Simulation summary

| formula | space group | theory | mean density of states in a window of roughly ±0.2 eV centred on EF [states/eV per atom] |
|---|---|---|---|
| NiCoLuAs₂ | P4/nmm, no. 129 | SOGGA | 0.483 |